Within r2SCAN+rVV10, HgZnGa₃As₃Se₂ (space group C2, no. 5) is found to have a density ρ of 6.03 g cm⁻³ and an E_coh per atom of 3.07 eV per atom. Within r2SCAN, Ta₃Be₂Si (space group Pnma, no. 62) is found to have a total magnetic moment per atom of 0.00 Bohr magnetons per atom. Within r2SCAN+rVV10, Rh₂InAl (space group Fm3̄m, no. 225) is found to have a density ρ of 9.76 g cm⁻³, a decomposition energy ΔEd (compound minus competing phases) of 88 meV/atom, an E_coh per atom of 5.26 eV per atom and an electronic density of states at the Fermi level N(EF) of 0.39 per eV per atom. Within r2SCAN, the (110) face of Sr₃₂Ge₇RuN₃₂ (space group C2, no. 5) is found to have a surface formation energy of 0.85 J/m². Li2RhBi (space group F-43m) was studied in r2SCAN+rVV10, where its formation energy equals -0.39 eV per atom. Within r2SCAN, La₂Mn₃O₉ (space group C2/m, no. 12) is found to have a formation energy of -2.63 eV per atom. Hf₃Zr₇TlC₉Sb (space group P6̄m2, no. 187) was studied in r2SCAN, where its mean atomic volume equals 14.8 Å³/atom. Within r2SCAN+rVV10, Co₈TaSe₁₈ (space group R3̄m, no. 166) is found to have a bulk modulus of 55 GPa. Ac₃AlTe₆ (space group Cmc2₁, no. 36) was studied in HSE06, where its calculated direct gap Eg^dir equals 2.11 eV and its calculated band gap including spin-orbit coupling equals 1.97 eV. MgGa14TcN16 (space group Cm) was studied in r2SCAN, where its shear modulus equals 101 GPa and its Young's modulus E equals 257 GPa. Within r2SCAN+rVV10, Sr₄Bi₂O (space group P2₁/c, no. 14) is found to have a density ρ of 5.60 g cm⁻³, a decomposition energy ΔEd (compound minus competing phases) of 55 meV/atom and an E_coh per atom of 3.92 eV per atom. Within r2SCAN, LiSr₄BiTe₃ (space group Pmmn, no. 59) is found to have a density ρ of 4.97 g cm⁻³, a decomposition energy ΔEd (compound minus competing phases) of 38 meV/atom and an E_coh per atom of 3.64 eV per atom. C40 TaGe₂ was studied in PBEsol, where its formation energy equals -0.32 eV per atom. The (111̄) face of TaNbO₅ (space group Cc, no. 9) was studied in r2SCAN+rVV10, where its surface formation energy equals 1.32 J/m². V₃O₇ (space group Pmmn, no. 59) was studied in r2SCAN, where its bulk modulus equals 56 GPa. BaCu₂O₂ (space group I4₁/amd, no. 141) was studied in HSE06, where its total magnetic moment per atom equals 0.00 Bohr magnetons per atom.